First-principles data

crystal & case & theory & remark & interatomic distance in the O–O bond [Å] & maximum harmonic wavenumber ν̃_max of the defect atoms, host held fixed [cm^-1] & average Bader effective charge of the O in question [e] \\
\hline
interstitial molecular O$_{2}$ in amorphous InGaZnO$_{4}$ quenched at 3 K/ps & charge 0, as a triplet O2 molecule, with O bonded to Zn at 2.43 Å, and O bonded to no metal & DFT-r2SCAN & a learned potential made the glass & 1.220 & 1463 & -0.09 \\